DFT-r2SCAN run on cubic Sr2AlVO6 in Fm-3m, #225 finished: static k value = 40.5
r2SCAN+SOC run on cubic SmN in Fm-3m, #225, electrons (remark: The undoped crystal's own electrons and holes change the coefficient by 10 μV/K or more up to 10¹⁸ per cm³ at 300 K, up to 10¹⁹ at 600 K and up to 10²⁰ at 900 K, and the second set's often at heavier doping and lower temperature too. Those values hang on the gap, and on giving electrons and holes the same relaxation time. r2SCAN usually makes a gap too narrow. In the DFT code and without spin-orbit coupling, HSE06 gives these bands a gap of 0.65 eV) finished: (S²σ/τ)_max at T = 300 K = 7.7 ×10¹⁰ W/(m K² s), (S²σ/τ)_max at T = 600 K = 20 ×10¹⁰ W/(m K² s), (S²σ/τ)_max at T = 900 K = 36 ×10¹⁰ W/(m K² s)
r2SCAN and r2SCAN+rVV10 run on monoclinic SbAs3Se6 in P21/m, #11 finished: optical permittivity ε_opt = 15.6, ε_ionic = 54.7, index of refraction = 3.95, birefringence = 1.339, reflectance R (hν < Eg) = 0.355, electronic contribution to the polarizability = 50.8 Å³ per formula unit
r2SCAN+SOC run on monoclinic Y2Si2O7 in P21/m, #11, electrons finished: (S²σ/τ)_max at T = 300 K = 2.9 ×10¹⁰ W/(m K² s), (S²σ/τ)_max at T = 600 K = 7.4 ×10¹⁰ W/(m K² s), (S²σ/τ)_max at T = 900 K = 12 ×10¹⁰ W/(m K² s)
DFT-r2SCAN run on trigonal Zr10Ga6C in P-31m, #162 finished: electron–phonon coupling constant λ = 0.67, Σλ_ν/λ for the three lowest phonon branches (ν = 1–3) = 22 %, superconducting critical temperature Tc = 3.2 K, anisotropic superconducting transition temperature = 4.1 K, superconducting transition temperature from the McMillan formula = 3.6 K, Allen-Dynes superconducting critical temperature = 3.7 K
DFT-r2SCAN run on Y3Cu3Sb4 in I-43d finished: maximum polar-mode LO frequency ωLO = 204 cm-1
DFT-r2SCAN run on rhombohedral Sr6CaHf(BO3)6 in R-3, #148 finished: ΔEf = -3.14 eV/atom
DFT-r2SCAN run on hexagonal Pt2Sn3 in P63/mmc, #194 finished: F_vib including zero-point energy at 50 K = 20 meV atom⁻¹, F_vib including zero-point energy at 100 K = 14 meV atom⁻¹, F_vib including zero-point energy at 200 K = -13 meV atom⁻¹, F_vib including zero-point energy at 298 K = -52 meV atom⁻¹, F_vib including zero-point energy at 600 K = -215 meV atom⁻¹, F_vib including zero-point energy at 1000 K = -491 meV atom⁻¹